First-principles data

formula, case, functional, remark, "core-level O 1s binding energy (from the vacuum level of the adsorbate-free surface, calibrated to one measured line) [eV]", core-level O 1s binding-energy shift (relative to the substrate's own line) [eV]
"hydroxylated monoclinic HfO2(-111), with 2.3 terminal OH, 2.3 bridging OH and 2.3 H2O per nm²", "surface O atom (bonded to H and Hf, and to Zn of the adsorbate; 0.2 Å below the adsorbate-free surface's top heavy atom) beside the adsorbed product of the step O-H* + ZnEt2 → O-ZnEt* + C2H6, coverage 0.76 per nm²", PBEsol ΔSCF on r2SCAN+rVV10 geometries, "its lab check passed, but had no case like this; the product may have lower forms", 536.32, 1.44